Computed values

SevenNet-0 (machine-learned potential) run on Mg2CdZn3O6 (C2) finished: ΔHf = -1.78 eV atom⁻¹
PET-OMat-S (machine-learned potential) run on KNaTe (potassium sodium telluride) (Pnma) finished: ΔHf = -1.02 eV atom⁻¹
PBE+D3(BJ) run on In4AlP2As3 (R3m) (remark: doubtful: it includes the strain energy of another functional's geometry) finished: ΔHf = -0.22 eV atom⁻¹
GGA-PBEsol run on KLiTaNbO6 (C2) finished: ΔHf = -2.65 eV atom⁻¹
vdW-DF-C09 run on ZrMo3Se3Te5 (Pm), ultrathin sheet, 1-layer-thick film (remark: doubtful: it includes the strain energy of another functional's geometry) finished: ΔHf = -0.36 eV atom⁻¹
r²SCAN run on CsSnI2Cl (P4/mmm) finished: ΔHf = -1.32 eV atom⁻¹
GGA-PBEsol run on La3ZnO4 (lanthanum zinc oxide) (P-43m) finished: ΔHf = -2.42 eV atom⁻¹
PET-MAD-S 1.6 (machine-learned potential) run on MgPd3N3F3 (Pm) finished: ΔHf = -0.49 eV atom⁻¹